Calculated properties

With PBEsol ΔSCF on r2SCAN+rVV10 geometries, we obtain for an F atom (bonded to 3 Zn of the surface) of the adsorbed product of the step WF5* → WF4* + F* (earlier: WF6 dissociates at its bond to F) on pristine (10-10)-oriented slab of wurtzite-phase ZnO (coverage 0.75 per nm²) (remark: its lab check passed, but had no case like this; the product may have lower forms) an EB(F 1s) (adsorbate-free surface E_vac = 0, calibrated to one experimental line) of 690.13 eV.
With PBEsol on rescaled r2SCAN geometries, we obtain for a suspended (111)-oriented film, 0.71 nm in thickness, of gold [Fm-3m] (3 atomic layers, with 6.8 O atoms/nm² adsorbed in an ordered layer on the top face, 300 K, current along [1-21]) (remark: not checked against measurements; partly reconstructed from the ideal cut) a conductance per unit width in the ballistic limit (Fermi energy shifted by -0.2 eV) of 4.86 G₀/nm, a conductance per unit width in the ballistic limit (Fermi energy shifted by -0.1 eV) of 4.96 G₀/nm, a conductance per unit width in the ballistic limit (Fermi energy shifted by +0.1 eV) of 5.00 G₀/nm and a conductance per unit width in the ballistic limit (Fermi energy shifted by +0.2 eV) of 5.00 G₀/nm.
Calculations on a neutral Bi atom on Ge's site in (2×1) phase of Cl-covered Ge(001) (1.28 nm² cell) with rev-vdW-DF2//r2SCAN+rVV10 (remark: r2SCAN+rVV10 missed its lab check) yield a segregation energy from the ninth to the second atomic layer, negative if favourable of -0.34 eV, a segregation energy from the ninth to the third atomic layer (between the dimer rows), negative if favourable of -0.17 eV, a layer-9-to-layer-3 segregation energy, beneath-dimer-row position, negative values favour segregation of -0.23 eV, a ΔE_seg (L9 → L4, trough site between dimer rows), <0 favourable of -0.19 eV, a fourth-layer segregation energy under a dimer row, referenced to the ninth layer, negative if favourable of -0.08 eV and a segregation energy from layer 9 to layer 6, negative if favorable of -0.11 eV.
Calculations on Ta at the Σ11 (332)[1-10] symmetric tilt grain boundary in fcc Cu (substituting for Cu, 0.83 solute atoms per nm²) with r²SCAN yield a shortest tantalum-copper distance of 2.56 Å, a Bader charge of the Ta solute of 1.21 e and an expansion normal to the boundary relative to the clean boundary of 0.03 Å.
With optB88-vdW//rev-vdW-DF2, we obtain for the reaction Co(EtCp)2* → Co(cyclo[C(CHCH3)CHCHCHCH])(EtCp)* + H* on Co/Si-terminated CoSi2(110) (remark: this method puts whole depositions too far uphill) a reaction energy for separately adsorbed reactants and products of 0.26 eV.
Calculations on diffusion of interstitial cadmium in iridium monosilicide [Pnma] (axes b < a < c) with PBEsol on r2SCAN geometries (remark: not checked against measurements) yield an activation energy for migration in the [010] direction of 1.55 eV, a migration energy for three-dimensional diffusion of 1.97 eV and a solution energy at the highest saddle point, relative to bulk Cd of 5.10 eV.
Calculations on the tellurium–sulfur complex (Te_Si–S_Si) in c-silicon (charge +1, spin 1/2, about Cs symmetry, nucleus: Si with 4 Si at 2.35 to 2.37 Å, 3.75 Å from the atom with the most spin, mean of 2 alike) with PBEsol on HSE06 geometries (remark: probably depends on the cell's size; sensitive to the k-mesh) yield a spin density integrated over the atom's Voronoi cell of 0.012 electrons.
Calculations on the first transition state in the aqueous cleavage of the Si-F bond of Si(OH)3-F by acid hydrolysis with H3O⁺ (no further explicit waters, etchant at 1 mol/L, associative path; at this point: Si-O forms and H transfer) with B3LYP-D4/C-PCM yield a distance between the central Si and the leaving F of 1.599 Å, a magnitude of the imaginary vibrational frequency of 134 cm-1, a silicon–oxygen separation along the forming bond of 2.429 Å and an angle θ between the incipient bond and the bond to the leaving group (LG) of 168 deg.
Calculations on H interstitial near the Ge(001) interface with HfO2 (0.1 Å into the Ge from interface 2, the lower (001) face of Ge against HfO2, bonded to 1 O at charge +1, bonded to 1 O at charge -1) with r²SCAN (remark: one site in one model; shallow levels aren't counted; includes a wider rearrangement of the stack; its depth differs with its charge) yield a stable charge state throughout the Ge band gap of 1 e.
Calculations on the etch step HF(g) → F (on 1 Zr) + H (on 1 O) (HF splitting its H-F bond, starting over Zr and O) on fluorinated monoclinic ZrO2(001), with 7.5 bridging F per nm² (1.07 nm² cell) with r2SCAN+rVV10 (remark: not checked against measurements) yield a relative energy of the product (separated reactants = 0) of -1.52 eV.
Calculations on the band of the bend of OH bonded to Si and Y (one mode per cell) at the reacting site after the step Y-O-H* + HfCl4 → Y-O-HfCl3* + HCl (earlier: YCp3 binds at O-H and loses Cp as CpH, then H2O replaces the grafted group's Cp with OH, releasing CpH (twice)) on alpha-cristobalite SiO2 (101) surface carrying 4.9 × 10¹⁴ single silanols/cm² (1.6 nm² cell) with r2SCAN+rVV10 (remark: such values missed their lab check in r2SCAN+rVV10; one OH had gained or lost an atom beforehand, which the equation doesn't show; the product may have lower forms) yield a harmonic vibrational frequency of 976 cm-1.
Calculations on a single Re adatom on monolayer 1T-HfS2 with r2SCAN+rVV10 (remark: may depend on the cell and k-mesh) yield a d(ad–S), shortest, most stable site of 2.28 Å, an adsorption height at the most stable site, measured from the clean surface's topmost atom of 0.59 Å, a Bader charge at the most stable site of 0.37 e and a Hirshfeld spin moment (absolute value) of the adsorbed atom at its global-minimum adsorption site of 0.78 μB.
Calculations on a selenium substitutional on arsenic (Se_As) in luzonite-type Ga3AlAs4 (an ordered alloy, in the growth that favours it most, with chemical potentials relative to the elements of -1.45 eV for Se and -0.9 eV for As) with r2SCAN with HSE06 band edges (remark: not checked against measurements) yield an E_f(q = +1, EF = E_VBM) of -0.43 eV, an E_f(q = -1, EF = E_VBM) of 3.44 eV and a formation energy with the Fermi level at midgap of 0.41 eV.
With r²SCAN, we obtain for the tungsten–gallium complex (W_Hf–Ga_Hf) in HZO [Pc] (polar orthorhombic phase, Hf and Zr in alternate (001) planes, charge +1) a Q_O (Bader, single atom at r = 1.0 Å from the defect centre) of -1.28 e, a Q_O (Bader, single atom at r = 1.5 Å from the defect centre) of -1.16 e, a Q_O (Bader, single atom at r = 2.3 Å from the defect centre) of -1.25 e, a Q_O (Bader, single atom at r = 2.5 Å from the defect centre) of -1.33 e, a Q_O (Bader, single atom at r = 2.8 Å from the defect centre) of -1.31 e and a Bader charge of one O atom 2.9 Å from the defect center (lower value of the 2 types at that distance) of -1.32 e.
With RPBE at r2SCAN's lattice, we obtain for Al on Mg's site next to interstitial H in MgO [Fm-3m] (charge 0, Cs symmetry, local vibrational mode: the highest of 4) a harmonic frequency calculated in the 78-atom host supercell with one k-point of 1818 cm-1.
Calculations on the etch step *Ga + *OH + HCl(g) → *Ga-Cl + H2O(g) (HCl turning OH into H2O; once the site has reacted with 1 HCl) on bare β-Ga2O3(010) (1.37 nm² cell) with r2SCAN+rVV10 (remark: the surface is metastable, as it has a lower form) yield an E_HOMO (slab, before reaction, vs. vacuum) of -6.59 eV, an E_LUMO (slab, before reaction, vs. vacuum) of -4.73 eV and a change in outward dipole moment per cell from the initial surface to the transition state of -0.05 e Å.
Calculations on an In atom (bonded to 5 O; 3.37 Å from the defect) at interstitial H (charge +1; as a hydroxyl; nearest metals In at 2.6 Å, In at 2.6 Å, In at 2.6 Å, In at 2.8 Å and In at 3.4 Å) in amorphous In-Zn oxide (In:Zn = 5:1) with r²SCAN (remark: not checked against measurements; a learned potential made the glass; without the cell's charged background, about 0.2 eV higher per unit of positive charge; with the core hole its sign may differ) yield an initial-state In 1s binding energy relative to the average for indium in the defect-free film of 0.04 eV and an initial-state ΔBE(In 1s) vs. the same atom without the defect of 0.09 eV.
With ωB97M-V//r2SCAN+rVV10, we obtain for the ligand transfer F* + AlCl(CH3)2 → Cl* + AlF(CH3)2, which hands Cl to a top Hf atom (originally bonded to 6 F) on HfF4 surface with (-111) orientation (1.78 nm² cell) (remark: not checked against measurements) an energy of the most strongly bound state found relative to the separated reactants of -1.80 eV and a reaction energy from the most strongly bound state found to the separated products of 1.78 eV.
With ωB97M-V//ωB97X-D3(BJ), we obtain for gaseous CuO(acac) (acac: acetylacetonate) a ground-state multiplicity of 3.
With r2SCAN+rVV10, we obtain for one Y atom on free-standing monolayer 1H-MoSe2 with O in place of one Se of the upper face (at its deepest site) a height relative to the layer mid-plane (negative below) of 2.58 Å, a QTAIM charge of Y of 1.78 e, a Hirshfeld spin moment of Y of 0.02 μB, a total magnetic moment of 1 μB, a distance of closest approach between Y and O atoms of 2.13 Å and a distance of closest approach between Y and Se atoms of 2.62 Å.
Calculations on an O atom (bonded to 3 W at 2.08 to 2.29 Å and 1 Zr at 2.22 Å; 1.4 Å from the defect's centre; 0.3 Å outside the electrode's outer plane that the polarization points towards) at a W vacancy (in the electrode's outer plane that the polarization points towards) in a stack of orthorhombic Hf0.5Zr0.5O2 capacitor with W(001) electrodes and 6.0 excess oxygen atoms per nm² with r2SCAN ΔSCF (remark: atoms' shifts narrowly missed their lab check; one small model of the interface; the stack has a lower, rebuilt form; includes a wider rearrangement of the stack; atoms move off their sites) yield an O 1s core-level shift relative to the same atom in the defect-free structure of -0.62 eV.
With rev-vdW-DF2 on r2SCAN+rVV10 geometries, we obtain for the reaction Ta-O + H2S → Ta-SH + H-O of one molecule with one Ta-O bond in a-Ta2O5 (at one 2.02 Å bond picked as typical, with the attacked Ta bonded to 6 O, and the leaving O to 2 Ta at an angle of 167° to the bond) (remark: not checked against measurements; a learned potential made the glass; other bonds change too; the search is unsure in glasses with a metal) an energy of the unreacted molecule adjacent to the bond vs. the isolated molecule and guest-free glass of 1.10 eV.
With r²SCAN, we obtain for interstitial H in Cu2O [Pn-3m] (net spin 0 μB at charge +1 and 1 μB at charge 0, in a metastable form at charge 0) (remark: this method missed its lab check) a (+/0) defect level above the top of the valence band of 0.44 eV and a (+/0) defect level below the bottom of the conduction band of 0.35 eV.
With DD-PBE0 on r2SCAN geometries, we obtain for one extra Sc atom in carbon-doped silicon oxide (SiCOH) with a 1:3 methyl-to-Si ratio (mean over cells' lowest sites) (remark: not checked against measurements; the glass is a bond-switching model) a (2+/+) defect level above the top of the valence band of 5.03 eV and a (+/0) defect level above the top of the valence band of 7.19 eV.
Calculations on ZrO2 (polar orthorhombic, No. 29) doped with Sr and Nb on 6.25% and 12.5% of the cation sites respectively (stress-free, one quasi-random Zr26Nb4Sr2O64 cell, single domain, axis 1 the long one and 3 along the polarization as counted from fluorite) with LDA (remark: not checked against measurements) yield a C44 of 76 GPa, a C55 of 75 GPa and a C66 of 107 GPa.
With r²SCAN, we obtain for a Zn atom (bonded to 4 O; 2.69 Å from the defect) at an O vacancy holding one H (charge -1; as H on metal; the missing O was bonded to 2 In and 1 Ga; nearest metals In at 2.0 Å, In at 2.1 Å, Ga at 2.1 Å, Zn at 2.7 Å and Zn at 3.2 Å) in amorphous oxide with a metal composition of In:Ga:Zn = 2:1:1 (remark: not checked against measurements; a learned potential made the glass; it may ionize in a larger cell; metals trap two of the electrons, and in HSE06 such forms are almost never as stable as charge +1; without the cell's charged background, about 0.2 eV higher per unit of positive charge; with the core hole its sign may differ) an initial-state Zn 1s binding energy relative to the average for zinc in the defect-free film of -0.10 eV and an initial-state ΔBE(Zn 1s) vs. the same atom without the defect of -0.09 eV.
Calculations on GaN (P63mc) with Hf on 6.25% of the Ga sites (2.7×10²¹ cm⁻³) (periodic array of neutral dopants, at the undoped r2SCAN lattice, no spin-orbit coupling) with HSE06 on r2SCAN geometries (remark: this method missed its lab check) yield a calculated band gap change of the undoped host at the same electron concentration in a jellium background of -0.260 eV, an optical bandgap increase of the undoped host with as many excess electrons in a homogeneous neutralizing background of 2.071 eV, an optical mass m_opt with the donors replaced by host atoms and jellium at the same free-electron count of 0.590 mₑ and an unscreened plasma frequency of the undoped host with the same number of electrons in a jellium background of 2.53 eV.
Calculations on gaseous CFBrI (name: bromofluoroiodomethyl radical) with binary-encounter-Bethe (BEB) theory on G0W0 levels//ωB97X-D3(BJ) (remark: not checked against measurements) yield a total ionization cross section at an incident electron energy of 70 eV of 12.0 Å², a total ionization cross section at an incident electron energy of 100 eV of 11.5 Å², a total ionization cross section at an incident electron energy of 200 eV of 8.90 Å², a total ionization cross section at an incident electron energy of 500 eV of 5.15 Å² and a total ionization cross section at an incident electron energy of 1000 eV of 3.11 Å².
With HSE06, we obtain for interstitial H in amorphous In-W-O with an In/W atomic ratio of 14/1 (156-atom sample no. 1, Fermi level at the conduction band minimum, against ½H2) (remark: a learned potential made the glass; not checked against measurements; includes a lasting rearrangement of the glass) a defect formation energy at the lowest-energy site (q = -1, OH beside two trapped electrons) of 0.39 eV.
Calculations on a free-standing (001) film of 6 cation layers cut from monoclinic (P21/c) ZrO2 (2×1 cell, bare, doped with 1 Si for Zr per 54 Å² cell, dopants in the outermost cation layer) with one-shot HSE06 on r2SCAN+rVV10 orbitals and geometries (remark: the same calculation in r2SCAN+rVV10 missed its lab check; the doped film is only metastable with the dopants in the middle) yield a ΔE_seg of Si from the film centre (favourable if < 0) of -2.196 eV per Si.
Calculations on the dissociation of adsorbed HCOOH into HCOO* and H* on Ru(10-15) carrying 0.6 p-cymene per nm² (1.69 nm² cell, cymene: p-cymene) with optB88-vdW//rev-vdW-DF2 (remark: the same calculation in rev-vdW-DF2 missed its lab check on clean surfaces' barriers; the search may have missed a lower arrangement of the layer; any barrier to entering the layer is left out) yield an Ea,app (from the gas-phase reactant) of -0.77 eV.
Calculations on a bismuth substitutional on indium (Bi_In) in bixbyite indium sesquioxide [Ia-3] (charge +1, spin 1/2, on the In site with 6 O at a mean 2.19 Å, about C2 symmetry, nucleus: O with 1 Bi at 2.17 Å and 3 In at 2.21 to 2.26 Å, 2.17 Å from the atom with the most spin, mean of 2 alike) with HSE06 yield a smallest-magnitude principal value of the ¹⁷O hyperfine tensor of -41.0 MHz, an oxygen-17 hyperfine interaction tensor eigenvalue with the middle absolute value of -41.2 MHz, a principal component of A(¹⁷O) with the largest absolute value of -110 MHz and a core-polarisation term of the isotropic ¹⁷O HFCC of 19.1 MHz.